Calculated properties

| Compound | Space group | Case | Method | Remark | Result |
|---|---|---|---|---|---|
| CoPdFe₆Pt₂Ni₆ | No. 8 | - | DFT-r2SCAN | - | density of states within about 0.4 eV of the Fermi level 0.802 states/eV per atom; spin polarisation near the Fermi level -64.84 %; largest spin moment on one atom 3.153 μB |
| HfZrB | No. 10 | - | DFT-r2SCAN | - | density of states within about 0.4 eV of the Fermi level 0.561 states/eV per atom |
| Sc3SiSe2 | C2/m | C2/m order | DFT-PBEsol | - | density of states within about 0.4 eV of the Fermi level 0.345 states/eV per atom; energy relative to the C2/c order 3.260 meV/atom |
| Hf₂NiCu₃AlGa | No. 156 | biaxial ε∥ = +2.25%, (0001) plane | OFR2 | - | density of states within about 0.4 eV of the Fermi level 0.416 states/eV per atom |
| Nb4GaS8 | F-43m | - | WC | - | density of states within about 0.4 eV of the Fermi level 0.509 states/eV per atom |
| AuAgCu₆In₄ | No. 156 | - | DFT-r2SCAN | - | density of states within about 0.4 eV of the Fermi level 0.227 states/eV per atom |
| Mg₅Ag₆In | No. 71 | - | WC | - | density of states within about 0.4 eV of the Fermi level 0.267 states/eV per atom |
| Ti₃VO₈ | No. 21 | - | DFT-PBEsol | - | density of states within about 0.4 eV of the Fermi level 0.321 states/eV per atom; spin polarisation near the Fermi level 80.21 %; largest spin moment on one atom 0.839 μB |
| Ti₄SeTe₇ | No. 6 | in the Mo₄SeTe₇ lattice | r2SCAN+rVV10 | - | density of states within about 0.4 eV of the Fermi level 0.566 states/eV per atom |
| Sc₈Co₄SnSb₃ | No. 8 | - | DFT-r2SCAN | - | density of states within about 0.4 eV of the Fermi level 0.377 states/eV per atom |
| ZrTiPd₂Si₂ | No. 82 | - | DFT-r2SCAN | - | density of states within about 0.4 eV of the Fermi level 0.712 states/eV per atom; energy relative to the P-4m2 order with 100% unlike pairs 506.4 meV/atom |
| Sc₃CoAg₂ | No. 65 | biaxial ε∥ = -1.2%, (001) plane | DFT (LDA) | - | density of states within about 0.4 eV of the Fermi level 0.770 states/eV per atom; energy relative to the unstrained cell 2.025 meV/atom; mean in-plane stress, positive in tension -1.246 GPa |
| CaSn2Cu3O6 | P4mm | - | DFT-r2SCAN | - | density of states within about 0.4 eV of the Fermi level 0.359 states/eV per atom |
| anticotunnite Mg₂Si | - | +1.6% strain along [001], no Poisson relaxation | DFT-PBEsol | - | density of states within about 0.4 eV of the Fermi level 0.242 states/eV per atom; energy relative to the unstrained cell 1.914 meV/atom; uniaxial stress, positive in tension 1.848 GPa |
| LiZrCoSi | No. 215 | - | DFT-PBEsol | - | density of states within about 0.4 eV of the Fermi level 0.415 states/eV per atom; spin polarisation near the Fermi level -22.50 %; largest spin moment on one atom 0.952 μB; energy relative to the F-43m order 187.4 meV/atom |
| IrCu₁₁ | No. 189 | biaxial ε∥ = -1.5%, (112̄0) plane | DFT-r2SCAN | - | density of states within about 0.4 eV of the Fermi level 0.398 states/eV per atom; energy relative to the unstrained cell 4.206 meV/atom; mean in-plane stress, positive in tension -3.807 GPa |
| Nb2VN3 | Cm | +1.2% uniaxial strain along [100] | optB86b-vdW | - | density of states within about 0.4 eV of the Fermi level 0.294 states/eV per atom |
| MgTi₂O₄ | No. 63 | biaxial ε∥ = -3%, (001) plane | DFT (LDA) | - | density of states within about 0.4 eV of the Fermi level 0.376 states/eV per atom |
| MnTaMoIr | P-43m | - | DFT-PBEsol | - | density of states within about 0.4 eV of the Fermi level 0.782 states/eV per atom; spin polarisation near the Fermi level 53.00 %; largest spin moment on one atom 2.867 μB; magnetocrystalline anisotropy (positive for an easy axis) 0.000 meV/atom; magnetocrystalline anisotropy per volume (positive for an easy axis) 0.000 MJ/m³; orbital moment of the most magnetic element 0.065 μB |
| TaNb₂WS₈ | No. 44 | in the TaNb₂WSe₈ lattice | r2SCAN+rVV10 | - | density of states within about 0.4 eV of the Fermi level 0.554 states/eV per atom |
| CrWMn₂Rh₁₂ | No. 139 | - | DFT-r2SCAN | - | density of states within about 0.4 eV of the Fermi level 0.965 states/eV per atom; spin polarisation near the Fermi level 24.91 %; largest spin moment on one atom 3.820 μB |
| Bi₃MnFeSb₃O₁₄ | No. 166 | - | DFT-PBEsol | not the ground state | density of states within about 0.4 eV of the Fermi level 0.235 states/eV per atom; spin polarisation near the Fermi level -43.34 %; largest spin moment on one atom 4.309 μB |
| ScTiRu | No. 47 | - | r2SCAN-L | - | density of states within about 0.4 eV of the Fermi level 0.923 states/eV per atom |
| CrAu2 | Pnma | at 6 GPa | DFT-r2SCAN | - | density of states within about 0.4 eV of the Fermi level 0.490 states/eV per atom; largest spin moment on one atom 3.741 μB |